Simulation summary

| crystal | space group | system | method | remark | result |
|---|---|---|---|---|---|
| Sb4Se3 | R-3m | - | rVV10 | - | volume 29.7 Å³/atom |
| digallium pentatelluride | Cmc21 | - | PET-OMat-S+D3(BJ) (machine-learned potential) | without LO-TO splitting | highest zone-center phonon frequency 240 cm-1 |
| ZrHgS2 | R-3m | - | PBEsol | - | lowest optical phonon at the zone centre (negative if imaginary) 21.84 cm⁻¹ |
| BaPb3S4 | Cmmm | +1.6% uniaxial strain along [010], other dimensions held | HSE06 | - | theoretical band gap 1.43 eV |